Computed values

Compound, Space group, Case, Theory, Remark, Result
bare monoclinic HfO2(001) substrate, -, "ordered monolayer of the carboxylic acid C13H26O2 (R-COOH → RCOO* + H*, R = dodecyl, H* on a surface anion), coverage 2.53 molecules nm⁻², 2 per surface cell", optB88-vdW on rev-vdW-DF2 geometries, not checked against measurements; includes a rearrangement of the surface, energy change per molecule on reaction of the gas with the uncoated surface (negative if energy is released) -3.88 eV
gaseous IrCl2(OH), -, name: dichloro(hydroxo)iridium, ωB97M-V//ωB97X-D3(BJ), a ground state's spin is unsure, ground-state multiplicity 1
sapphire (Al2O3), -, "copper interstitial defect (Cu(i)), most stable configuration of each charge state", r2SCAN, not checked against measurements, "relaxation volume in charge state +2 with the Fermi level at the valence band maximum 12.2 Å^3; relaxation volume of the defect with charge +2, electron chemical potential at the CBM 28.1 Å^3"
Co(0001) at a terrace loading of 1.2 Cl/nm², -, "etch step *CoCl + *Cl → CoCl2(g) (the Co is an adatom, and takes Cl from the terrace), lateral cell area of 0.84 nm²", r2SCAN+rVV10, not checked against measurements; the open-shell product is less sure, energy change of reaction through to fully separated products 3.28 eV; desorption energy (E_des) of the gas-phase product 3.18 eV
cubic diamond (C), -, "substitutional ruthenium impurity (Ru(C)), most stable configuration of each charge state", HSE06, -, "relaxation volume in charge state 0 12.0 Å^3; dE_f/dε for biaxial strain in the (001) plane, tension positive, q = 0 -619 meV/%; strain coefficient of the formation energy for uniaxial stress along [110], tension positive, charge state q = 0 -307 meV/%"
alpha-quartz SiO2, -, "nitrogen-germanium pair (N(O)–Ge(Si)), q = +1, S = 1, approximate C1 symmetry", DD-PBE0 on HSE06 geometries, -, summed spin population Σρ(Ge) -0.01 electrons; summed spin population Σρ(N) 1.86 electrons; summed spin population Σρ(O) 0.15 electrons; summed spin population Σρ(Si) -0.01 electrons
a-Si3N4 surface bearing 4.3 NH2 groups and 4.3 NH groups per nm², -, "reaction NH2* + EtSH → SEt* + NH3 (EtSH = ethanethiol), lateral cell area: 1.16 nm²", r2SCAN+rVV10, not checked against measurements; its edge-sharing tetrahedra may be unusually reactive; one patch of a glass that a learned potential made; the slab has a lower form, "reaction energy to the adsorbed products, relative to the separated reactants -0.69 eV; reaction energy from the separated reactants to the separated products -0.17 eV; product desorption energy 0.52 eV"
the gas-phase reaction MgCp2(OMe2) → MgCp2 + Me2O, -, -, ωB97M(2)//PBE0-D3(BJ), not checked against measurements, ΔH_diss(298 K) of the bond 19.9 kJ mol⁻¹
C2H5(ads) → CH3(ads) + CH2(ads) on mixed-terminated (N/Ti) TiN(100), -, -, harmonic transition-state theory on rev-vdW-DF2, this method missed its lab check on barriers, "lg(k_fwd/s⁻¹) at 200 °C -11.9; lg(k_fwd/s⁻¹) at 300 °C -7.6; lg(k_fwd/s⁻¹) at 400 °C -4.6; log10 of the reverse rate constant in s⁻¹ at 300 °C, per site at unit coverages 2.2"
CaPdSn2, "Cmcm, #63", "crystal structure from r2SCAN, cell edges a, c, b in order of increasing length", PBEsol + Boltzmann transport with a constant relaxation time, the same calculation in r2SCAN missed its lab check on Hall coefficients for a constant mean free path; a component's sign depends on the scattering that is assumed, "ordinary low-field Hall coefficient RH for B ∥ a at 295 K (negative for electrons) 1.85 ×10⁻¹⁰ m³/C; ordinary low-field Hall coefficient RH for B ∥ b at 295 K (negative for electrons) 3.57 ×10⁻¹⁰ m³/C; weak-field ordinary Hall constant at 295 K for a c-axis field (positive if hole-like) 4.24 ×10⁻¹⁰ m³/C; ordinary RH at 295 K (low-field limit, directional average, negative if electron-like) 3.22 ×10⁻¹⁰ m³/C"
gaseous FeO2⁻, -, "sextet, anion of: iron dioxide", ωB97M-V//ωB97X-D3(BJ), a ground state's spin is unsure, electronic energy difference E(quartet) − E(sextet) 0.02 eV; Eel(doublet) − Eel(sextet) 0.24 eV
the second transition state in the aqueous cleavage of the Si-Sn bond of SiF3-SnH3 (a cluster model of SiGeSn) by F⁻, -, "3 further explicit waters, etchant at 1 mol/L, associative path; at this point: Si-O forms", ωB97M-V/SMD//B3LYP-D4, -, Wiberg bond order between the central Si and the leaving Sn 0.85; net atomic charge of the silicon centre from intrinsic atomic orbitals 1.66 e; leaving Sn atom charge (IAO) 0.34 e; Wiberg bond index (WBI) for the incipient Si–O bond 0.09
"barium-doped ZrO2 in the polar Pca2_1 phase, Ba on 3.12% of cation sites with compensating V_O on 1.56% of O sites", -, "(001)-oriented film at -1% biaxial strain, single Zr31BaO63 special quasirandom structure, lowest unconstrained polarization-switching path found for 32 formula units", PBEsol, not checked against measurements, polarization reversal barrier 27.9 meV per formula unit
O/Pt(111) with 5.0 O atoms nm⁻² adsorbed on the originally clean surface, -, "removal of one surface atom as PtO2(g), lateral cell area of 0.80 nm²", r2SCAN+rVV10, not checked against measurements; an upper bound, "energy cost of removal at the easiest site found, with any ligands abstracted from the surface 5.10 eV"
"monoclinic HfO2 (P21/c) alloyed with La and Ta at 12.5% and 12.5% of the metal sites, respectively", -, "fully relaxed, single Hf24La4Ta4O64 SQS", r2SCAN+rVV10, -, "effective coordination number (ECN) of O 3.2; d_mean(O), bond length 2.132 Å"
4H-SiC, P63mc, "O on C's site, 4H polytype, hexagonal (h) C site, charge +2, no free-carrier scattering, 1e20 defects/cm³", r2SCAN + T-matrix and Boltzmann transport, this method missed its lab check on dopants that give free carriers; the defect's scattering is probably a little low, average phonon-defect scattering rate at 2 THz due to force-constant changes only 0.18 ns⁻¹; average phonon-defect scattering rate at 3 THz due to force-constant changes only 1.2 ns⁻¹; average phonon-defect scattering rate at 4 THz due to force-constant changes only 6.4 ns⁻¹; average phonon-defect scattering rate at 6 THz due to force-constant changes only 220 ns⁻¹; average phonon-defect scattering rate at 8 THz due to force-constant changes only 60 ns⁻¹; average phonon-defect scattering rate at 12 THz due to force-constant changes only 92 ns⁻¹
"Ba-substituted rutile TiO2 (12-f.u. supercell, 1 Ba_Ti, 1 oxygen vacancy)", -, "lowest-energy arrangement identified, unstressed, P1, a ≤ b in the ideal rutile setting, single-domain constant-strain response at 0 K", r2SCAN+rVV10 with PBEsol's Born charges and ε∞, "this method missed its lab check; the rutile cell is probably only metastable; the rutile cell is partly reconstructed; the rutile cell can't hold a distortion that may lower it; the cell is polar, so this may be a frozen ferroelectric's response; undoped rutile TiO2 comes out much too soft", smallest principal component of the static permittivity tensor 52.1; middle principal value of the diagonalised static permittivity tensor 59.7; static dielectric constant κ along the highest-permittivity principal axis 110
the gas-phase ion-pair formation e⁻ + SiMe2(SiH3) → SiMe2⁺ + SiH3⁻ + e⁻, -, -, B2GP-PLYP-D3(BJ)//ωB97X-D3(BJ), not checked against measurements, "Eth (thermochemical, 0 K) 8.71 eV"
interstitially incorporated Sr in amorphous Si3N4, -, "charge q = 0, average of all cells", r2SCAN, a learned potential made the glass; the guest binds to a flaw of the glass in some cells, "Bader atomic charge of Sr at the migration starting point 1.58 e; net spin moment at the start of migration 0 μ_B; d_min(Sr–X), X = any atom, migration initial state 2.46 Å; network deformation energy of the glass in the initial configuration of the diffusion hop 4.96 eV"
gaseous Mo(allyl)(CO)2, -, name: (allyl)dicarbonylmolybdenum, B2GP-PLYP-D3(BJ)//ωB97X-D3(BJ), not checked against measurements, anion VDE 2.34 eV
gas-phase dissociative electron attachment e⁻ + GaH2(OMe) → GaH(OMe)⁻ + H, -, -, PBE0-D3(BJ)//ωB97X-D3(BJ), not checked against measurements, "Eth (thermochemical, 0 K) 1.77 eV"
surface reaction CH2C(O)CHC(CH2)O(ads) + O(ads) → CH2C(O)CHC(CH)O(ads) + OH(ads) on Rh(111), -, -, harmonic transition-state theory on optB88-vdW//rev-vdW-DF2, the same calculation in rev-vdW-DF2 missed its lab check on barriers, "base-10 logarithm of the per-site forward rate constant in s⁻¹ at 200 °C and unit coverages -3.9; base-10 logarithm of the per-site forward rate constant in s⁻¹ at 300 °C and unit coverages -1.0; base-10 logarithm of the per-site forward rate constant in s⁻¹ at 400 °C and unit coverages 1.2; log10 of the reverse rate constant in s⁻¹ at 300 °C, per site at unit coverages 5.1"
[Ce(OH)(H2O)8]²⁺ = [Ce(OH)2(H2O)5]⁺ + 2 H2O + H⁺ (aqueous), -, -, ωB97M-V/SMD//B3LYP-D4 with 12 explicit outer waters, this method missed its lab check; the method's mean absolute error on like measurements is 1.6 log units, pK_a at 25 °C 8.9; standard reaction free energy ΔG° at 25 °C 50.6 kJ mol⁻¹
gas-phase EI fragmentation MgCl(NH2) + e⁻ → [Mg(NH2)]⁺ + Cl + 2e⁻, -, -, CCSD(T)//ωB97X-D3(BJ), not checked against measurements, "Eth (thermochemical, 0 K) 11.94 eV"
isolated Cd atom on a suspended pristine 1H-TaS2 monolayer, -, -, rev-vdW-DF2, not checked against measurements, through-sheet diffusion barrier from where the atom lands 4.31 eV
amorphous InGaZnO4 (cooled at 3 K/ps), -, "In atom (bonded to 6 O at 2.13 to 2.33 Å), defect-free, quenched sample 8", LAK on r2SCAN geometries, "such values missed their lab check, which had only other elements; a learned potential made the glass", indium-115 quadrupolar coupling C_Q -143 MHz
the gas-phase reaction Al(CH3CH(CH2)CH3)2Cl → Al(CH3CH(CH2)CH3)(CH3CHCH2)Cl + CH3, -, -, RPBE//PBE0-D3(BJ), not checked against measurements, enthalpy of reaction at 298 K 273.5 kJ mol⁻¹
"In-Ga-Zn oxide (amorphous, 10:1:1 metal atomic ratio)", -, "O atom (bonded to 3 In; 3.46 Å from the defect) at an O vacancy (charge +2; the missing O was bonded to 3 In; nearest metals In at 2.1 Å, In at 2.3 Å, In at 2.5 Å, In at 2.9 Å and In at 3.4 Å)", r2SCAN, "not checked against measurements; a learned potential made the glass; without the cell's charged background, about 0.2 eV higher per unit of positive charge; with the core hole its sign may differ", "initial-state chemical shift of the O 1s binding energy from its mean in the defect-free film 0.07 eV; ΔEB(O 1s, initial state) with respect to the same site in the defect-free cell 0.04 eV"
"breaking of the Ga-As bond in a cluster model of GaAs, Ga(OH)2(H2O)-AsH2, on reaction with H3PO4 in the aqueous phase", -, "no further explicit waters, etchant at 1 mol/L, a path on which the metal first binds the new group", LC-ωPBE-D3(BJ)/SMD//B3LYP-D4, "this method missed its lab check; the metal has fewer neighbors than in many solids, so may react far more easily than its film; the metal may hold too few waters; ωB97M-V's barriers on metals are below measured ones", "activation free energy at 25 °C (largest rise from the reactants or any earlier minimum) 57.5 kJ mol⁻¹; log₁₀(k_TST/s⁻¹) per bond (25 °C, [etchant] = 1 M) 2.7"
clean W(110), -, "reaction Mo(CO)6 → Mo(CO)5* + CO* at a full inhibitor layer of N,N-dimethylaniline (bound by PhNMe2 → C8H10N* + ½ H2; 2.0 per nm²), A = 1.48 nm², P = 10 Pa", transition-state theory on optB88-vdW//r2SCAN+rVV10, not checked against measurements; with estimated vibrations, "log10 of the net rate per site in s⁻¹ at 150 °C, ignoring competing reactions -1.4; log10 of the net rate per site in s⁻¹ at 250 °C, ignoring competing reactions -1.7; log10 of the net rate per site in s⁻¹ at 350 °C, ignoring competing reactions -1.8"
[Pd(NH3)3(H2O)]²⁺(aq), -, "sq. planar, 2S + 1 = 1", B3LYP-D4/C-PCM with no outer waters, -, highest harmonic frequency 3787 1/cm
splitting of CH2C(C)CH* into CH2CC* and CH* on the RuAl(100) surface with aluminum as the outermost layer, -, -, rev-vdW-DF2, this method missed its lab check, forward activation barrier from the adsorbed reactant 1.28 eV